Simulation summary

At the r2SCAN+rVV10 level, a free-standing (-101) slab of monoclinic (P21/c) Hf0.5Zr0.5O2 with 8 cation layers (Hf and Zr in alternate planes, with 4 H2O taken up on each face per 35 Å² cell) (remark: the same calculation in HSE06 missed its lab check; some molecules are loosely bound and turn easily; sensitive to the arrangement of H; the k-mesh can miss a band edge) shows a depth of the bulk valence band maximum below the average of the two surface vacuum levels of 6.95 eV. According to PBEsol, TiN (space group Fm-3m, no. 225) (in biaxial tension in (100), equal strains in the plane, free along its normal) has an in-plane Cauchy stress (σ_1 + σ_2)/2 under 0.8% biaxial strain of 5.56 GPa, an in-plane Cauchy stress (σ_1 + σ_2)/2 under 2% biaxial strain of 12.7 GPa and an in-plane Cauchy stress (σ_1 + σ_2)/2 under 4% biaxial strain of 22.3 GPa. According to r2SCAN on an unrelaxed geometry taken from a crystal, gaseous Ta(C5Me5)(C7H7) (C7H7 has SMILES C1=CC=C[CH-]C=C1) (from the crystal with space group Pnma, 4 formula units per primitive cell, an ordered model of a disordered crystal) has an energy of the S = 3/2 state relative to the S = 1/2 state of 284 kJ/mol. According to optB88-vdW//rev-vdW-DF2, the loss of one H atom from adsorbed CH2 to the Ir(111) surface, leaving CH* and H* (remark: the same calculation in rev-vdW-DF2 missed its lab check; the saddle is mainly another motion than the bond's breaking) has an activation barrier relative to the adsorbed reactant of 0.11 eV. According to r2SCAN+rVV10, one CO2 molecule in compacted amorphous SiO2 (at one cell's lowest site, centred 2.48 Å from the nearest atom of the undisturbed glass, closest contact C to O 2.58 Å) (remark: not checked against measurements; the glass is a bond-switching model) has an insertion energy (from the gas phase, negative when bound) of -0.11 eV and a ZPE correction to the solution energy of 0.04 eV. At the r2SCAN+rVV10 level, the band of the O-H stretch of weakly hydrogen-bonded OH bonded to two Al (mixed with the O-H stretch of hydrogen-bonded OH bonded to two Al; one mode per cell) at the reacting site after the step O-H* + MoF6 → O-MoF5* + HF on hydroxylated α-Al2O3(0001) surface with 15.3 bridging OH groups per nm² (1.4 nm² cell) (remark: such values missed their lab check in r2SCAN+rVV10; the product may have lower forms; rough for a hydrogen-bonded group) shows an anharmonicity-corrected wavenumber (Morse model) of 3605 cm-1. According to HSE06, W on Si's site in 4H-SiC (space group P63mc) (4H polytype, charge -1, spin 3/2, on the hexagonal site of Si, about C3v symmetry, nucleus: Si with 4 C at 1.85 to 1.90 Å, 3.05 Å from the atom with the most spin, mean of 3 alike) has a spin density integrated over the atom's Voronoi cell of 0.080 electrons, a spin-up minus spin-down s occupation in the atom's PAW sphere of 0.008 electrons, a p-orbital spin population in the atom's PAW sphere of 0.011 electrons and a d-projected spin magnetization within the atom's PAW sphere of 0.013 electrons. At the scalar-relativistic MP2 level, the Cs–Ir pair (neutral atoms, isolated) (lowest electronic state found, relative to the separate atoms) (remark: not checked against measurements; less sure, as one determinant describes the pair poorly) shows a potential energy of interaction with the atoms 0.6 Å apart of 2498.2 eV, a potential energy of interaction with the atoms 0.7 Å apart of 1443.6 eV and a potential energy of interaction with the atoms 0.8 Å apart of 864.8 eV. According to r2SCAN, an O atom (bonded to 3 In and 1 Ga at 1.86 to 2.38 Å) in In-Ga-O in the amorphous phase (In:Ga at. ratio 3:1) (defect-free, quenched sample 3) (remark: such values missed their lab check; a learned potential made the glass) has a ¹⁷O C_Q of 2.02 MHz and a quadrupole asymmetry parameter η of 0.55. According to HSE06, Au substitutional at the Te site of freestanding single-layer 2H-MoTe2 (remark: such values missed their lab check) has a (+1/0) CTL above the VBM of 0.44 eV, a (+1/0) CTL below the CBM of 1.13 eV, a (+1/0) charge transition level relative to the vacuum level of -4.77 eV, a (0/−1) CTL above the VBM of 1.04 eV, a (0/−1) CTL below the CBM of 0.53 eV and a (0/-1) charge transition level relative to the vacuum level of -4.17 eV. At the r2SCAN level, a Ga atom (bonded to 4 O; 2.78 Å from the defect) at an O vacancy holding two H (charge 0; as two H on metals; the missing O was bonded to 1 In, 1 Ga and 1 Zn; nearest metals Zn at 1.5 Å, Ga at 2.0 Å, In at 2.2 Å, Ga at 2.8 Å and Zn at 3.7 Å) in amorphous In-Ga-Zn oxide (In:Ga:Zn = 2:1:1) (remark: such values missed their lab check; a learned potential made the glass) shows a ⁷¹Ga quadrupole coupling constant (C_Q) of -21.7 MHz and a quadrupole asymmetry parameter η of 0.45. At the PBE0-D3(BJ)//ωB97X-D3(BJ) level, the splitting of a free TeHF molecule into neutral TeF and H fragments (remark: not checked against measurements) shows a BDE(0 K) of 2.56 eV.